When YCoAl2 in No. 63 is calculated with DFT-r2SCAN, the phonon-limited resistivity at 300 K is 36.4 μΩ cm. When Tc6Co5Ga in No. 51 is calculated with DFT-r2SCAN, the volume is 12.6 Å³ per atom. We ran DFT-r2SCAN on SrZn7O8 in P3m1 and found that its magnetic moment is 0.00 μB per atom. When Nb6AlSn in No. 200 is calculated with DFT-r2SCAN (remark: the magnetic order is undecided), the largest atomic moment is 0.11 μB, the magnetisation is 0.11 T, the size of the spin polarisation at Fermi level is 6 % and the lead of parallel spins over the best other order is 1 meV per magnetic atom. We ran r2SCAN+rVV10 on Sb2Se3 in No. 164 and found that its shear modulus is 18 GPa and its Young's modulus is 45 GPa. When CePdCuSi2 in No. 119 is calculated with DFT-r2SCAN, the volume is 17.1 Å³ per atom. When ZnHfCl6 in No. 163 is calculated with r2SCAN+rVV10, the magnetic moment is 0.00 μB per atom. We ran r2SCAN+U on Mg4Mo3O12 in Pnma and found that its energy of a vacancy of O in a face is 4.23 eV. We ran r2SCANh on Sr23ScSn4O32 in No. 65 and found that its density is 4.95 g/cm³ and its energy above competing phases is 72 meV/atom. We ran DFT-PBEsol on a SrCu4As2(11-20) slab in No. 166 and found that its surface energy is 0.92 J/m². When Bi3InS6 in No. 11 is calculated with G₀W₀@r2SCAN (with r2SCAN's spin-orbit coupling added), the calculated least direct gap by G0W0 with spin-orbit coupling is 1.49 eV and the calculated excess of the least direct gap over the band gap by G0W0 with spin-orbit coupling is 0.00 eV. We ran DFT-r2SCAN on HfTaMn in No. 74 (remark: 43% if the elements aren't told apart) and found that its share of the equilibrium shape on its main form of face is 22 %.